rev-vdW-DF2//r2SCAN+rVV10 gives the reaction [C2H3O2]* + Ru(cymene)(chd) → [C2H3O2]Ru(cymene)* + chd (Ru(cymene)(chd) = (1,3-cyclohexadiene)(p-cymene)ruthenium) at a full inhibitor layer of acetic acid (bound by AcOH → C2H3O2* + ½ H2; 7.6 per nm²) on bare Ru(0001) surface (slab cell with a surface area of 1.57 nm²) (remark: not checked against measurements; a spectator ligand has slipped on or left its metal) a reaction energy (from the separated reactants to the separated products) of 2.98 eV.
DD-RSH-CAM predicts that manganese at an interstitial site in rutile tin dioxide (P4₂/mnm) (remark: a lower state may be missing; less sure for a partly filled d or f shell; an unsure finite-size correction; a charge may not be stable; the carriers may be the host's own; the host's gap may be too wide; this method missed its lab check) has a transition level above valence band (+5/+4) of 0.76 eV and a transition level below conduction band (+5/+4) of 3.39 eV.
r2SCAN+rVV10//rev-vdW-DF2 gives the reaction Ti(N(CH3)2)2Cl2* + Si* → Ti(N(CH3)2)2Cl* + SiCl* on Si-terminated C54-TiSi2(111) (remark: this method puts whole depositions too far uphill; the surface itself rearranges) a reaction energy (each species adsorbed separately) of 0.57 eV.
LDA gives antipolar orthorhombic Hf₀.₅Zr₀.₅O₂ (space group Pbca) in which scandium substitutes for 6.25% of the cations and fluorine for 3.12% of the anions (fully relaxed Hf₁₅Zr₁₅Sc₂O₆₂F₂ supercell, one special quasi-random structure) (remark: not checked against measurements) a shortest edge of the pseudocubic cell of 4.966 Å, a middle edge of the pseudocubic cell of 5.021 Å and a longest edge of the pseudocubic cell of 5.189 Å.